crystal & system & method & remark & result \\
\hline
aluminum- and silicon-doped Pca2_1 HfO2 with the two dopants on 6.25% and 3.12% of the cation sites respectively and 1.56% of the O sites vacant for charge compensation & stress-free, Hf29Al2SiO63 SQS supercell, one configuration & r2SCAN+rVV10 & - & mean static permittivity (at fixed strain) 26.0; static permittivity along the long axis a (at fixed strain) 18.7; static permittivity along b (at fixed strain) 25.2; static permittivity along the polar axis c (at fixed strain) 34.0 \\
polar orthorhombic (Pca21) Hf0.5Zr0.5O2 & (011) film at -3% biaxial strain, one quasi-random Hf16Zr16O64 cell & PBEsol & not checked against measurements & mean static permittivity (at fixed strain) 23.3; static permittivity normal to the film (at fixed strain) 25.1; mean optical permittivity 5.35; static permittivity along the long axis a (at fixed strain) 19.5; static permittivity along b (at fixed strain) 25.7; static permittivity along the polar axis c (at fixed strain) 24.8 \\
HfO2 (polar orthorhombic Pca2₁) doped with Be on 3.12% of the cation sublattice and charge-balanced by vacancies on 1.56% of O sites & (001) layer biaxially strained by -2%, one Hf31BeO63 quasirandom cell, no configurational averaging & r2SCAN & not checked against measurements & mean static permittivity (at fixed strain) 20.2; static permittivity normal to the film (at fixed strain) 21.7; mean optical permittivity 4.65; static permittivity along the long axis a (at fixed strain) 17.7; static permittivity along b (at fixed strain) 21.2; static permittivity along the polar axis c (at fixed strain) 21.7 \\
vacancy-compensated Er-doped HfO2 (monoclinic, P21/c) with 6.25% Er on cation sites and 1.56% vacancies on O sites & stress-free, Hf30Er2O63 SQS supercell, one configuration & r2SCAN & - & mean static permittivity (at fixed strain) 17.3; lowest principal static permittivity (at fixed strain) 14.7; middle principal static permittivity (at fixed strain) 17.8; highest principal static permittivity (at fixed strain) 19.4 \\
HfO2 (polar orthorhombic Pca2₁) doped with Gd on 6.25% of the cation sublattice and charge-balanced by vacancies on 1.56% of O sites & (001) layer biaxially strained by +3%, one Hf30Gd2O63 quasirandom cell, no configurational averaging & r2SCAN+rVV10 & not checked against measurements & mean static permittivity (at fixed strain) 25.6; static permittivity normal to the film (at fixed strain) 27.0; mean optical permittivity 4.65; static permittivity along the long axis a (at fixed strain) 20.4; static permittivity along b (at fixed strain) 29.4; static permittivity along the polar axis c (at fixed strain) 27.0 \\
Y/P co-substituted HfO2 (monoclinic, P21/c) with cation fractions of 9.38% and 9.38%, respectively & stress-free, Hf26Y3P3O64 SQS supercell, one configuration & r2SCAN & - & mean static permittivity (at fixed strain) 18.0; lowest principal static permittivity (at fixed strain) 15.2; middle principal static permittivity (at fixed strain) 16.1; highest principal static permittivity (at fixed strain) 22.8 \\
tetragonal (P42/nmc) Hf0.5Zr0.5O2 with Y on 12.5% of the cation sites and compensating vacancies on 3.12% of the O sites & clamped to the polar phase's (001) plane at 0% biaxial strain, in its own lowest orientation, one quasi-random Hf14Zr14Y4O62 cell & LDA & the same calculation in r2SCAN+rVV10 missed its lab check; the tetragonal cell is distorted, and is tetragonal only on average & mean static permittivity (at fixed strain) 29.8; static permittivity normal to the film (at fixed strain, with its fourfold axis in the film's plane) 31.4; lowest principal static permittivity (at fixed strain) 24.8; middle principal static permittivity (at fixed strain) 29.2; highest principal static permittivity (at fixed strain) 35.4 \\
tetragonal (P42/nmc) HfO2 with Nb on 6.25% of the cation sites and N on 3.12% of the anion sites & stress-free, one quasi-random Hf30Nb2O62N2 cell & PBEsol & the same calculation in r2SCAN+rVV10 missed its lab check; the tetragonal cell is distorted, and is tetragonal only on average; the cell is held, and may deform if free; functionals disagree widely & mean static permittivity (at fixed strain) 33.3; lowest principal static permittivity (at fixed strain) 20.4; middle principal static permittivity (at fixed strain) 32.4; highest principal static permittivity (at fixed strain) 47.1 \\